| Formula | Space group | Theory | Reflectance at a wavelength of 450 nm [%] | Reflectance at a wavelength of 550 nm [%] | Reflectance at a wavelength of 633 nm [%] | Reflectance at a wavelength of 650 nm [%] |
|---|---|---|---|---|---|---|
| tetragonal TaPdAl | #107 | r²SCAN | 50 | 54 | 52 | 53 |
| V2Mo3Al | C2/m | r²SCAN | 56 | 58 | 59 | 60 |
| Ta6Nb5Pt | Immm | r²SCAN | 53 | 57 | 63 | 64 |
| Sc3Sn7 | Cmmm | r²SCAN | 66 | 65 | 66 | 66 |
| orthorhombic CuAuIn | #74 | r²SCAN | 64 | 66 | 69 | 69 |
| MgZr2Nb | P4/mmm | r²SCAN | 51 | 54 | 48 | 48 |
| Y3Pd2Al7 | R-3m | r²SCAN | 52 | 51 | 49 | 48 |
| cubic PtSbS | #198 | r²SCAN | 41 | 40 | 33 | 33 |
| tetragonal Ba₂RhPtN | #123 | r²SCAN+rVV10 | 44 | 45 | 45 | 45 |
| rhombohedral SrMg₂Au₂Zn₂ | #166 | r²SCAN | 53 | 68 | 75 | 75 |
| hexagonal Ni₃InSn₅ | #191 | r²SCAN | 57 | 68 | 72 | 72 |
| orthorhombic Mg₂Ni₂Sn | #71 | r²SCAN | 51 | 50 | 54 | 55 |
| BaPtAuSb2 | P21/m | r²SCAN+rVV10 | 46 | 43 | 42 | 44 |
| tetragonal YSbTe | #129 | r²SCAN+rVV10 | 41 | 32 | 37 | 39 |
| monoclinic Ba₃Ag₄Sn₂ | #12 | r²SCAN | 31 | 55 | 62 | 62 |
| Nb5V2Mo5 | C2/m | r²SCAN | 60 | 61 | 61 | 62 |
| trigonal TaNbGaC | #164 | r²SCAN | 47 | 46 | 47 | 48 |
| monoclinic Ba₂CuAu₆Bi | #12 | r²SCAN | 50 | 58 | 60 | 61 |
| DyIr2Si2 | I4/mmm | r²SCAN | 44 | 46 | 51 | 52 |
| tetragonal Sr₂MgAg₃Zn₄ | #115 | r²SCAN | 72 | 79 | 81 | 81 |
| tetragonal Sc₃Ir₄Zn | #123 | r²SCAN | 39 | 49 | 59 | 60 |
| hexagonal MgCu₃ | #194 | r²SCAN | 65 | 76 | 85 | 87 |
| La3AgZn8 | R3m | r²SCAN | 67 | 66 | 67 | 68 |
| orthorhombic Y₃IrPd₂ | #65 | r²SCAN | 38 | 45 | 57 | 59 |
| tetragonal BaZn₂Sn₂ | #139 | r²SCAN | 59 | 58 | 54 | 55 |
| rhombohedral Hf₃Ru₄Sb | #166 | r²SCAN | 51 | 48 | 54 | 55 |
| tetragonal ZrNbAl | #139 | r²SCAN | 53 | 49 | 52 | 52 |
| monoclinic Sc₄GeAsSe₂ | #10 | r²SCAN | 35 | 39 | 40 | 40 |
| orthorhombic Sr₇Pt₃ | #62 | r²SCAN | 36 | 56 | 57 | 57 |
| rhombohedral Y₃Ni₈Al | #160 | r²SCAN | 51 | 55 | 59 | 59 |
| orthorhombic SrAu₃In₃ | #59 | r²SCAN | 62 | 59 | 70 | 71 |
| tetragonal BaPd₄Ga₄ | #87 | r²SCAN | 49 | 56 | 63 | 63 |